Calculated properties

[ωB97X-D3(BJ)] transition state of the gas-phase oxidative addition Ru(chd)(CO)2 + CH4 → RuH(CH3)(chd)(CO)2, singlet path; chd: 1,3-cyclohexadiene: imaginary frequency ν‡ (absolute value) = 740 1/cm, sum of Hirshfeld charges on the atoms of the first reactant = 0.11 e
[ωB97X-D3(BJ)] MoOCl₄ + N₂H₄ → Mo(NH₂NH)(OH)Cl₄ addition transition state in the gas phase, on the singlet surface: imaginary frequency ν‡ (absolute value) = 1665 1/cm, sum of Hirshfeld charges on the atoms of the first reactant = -0.42 e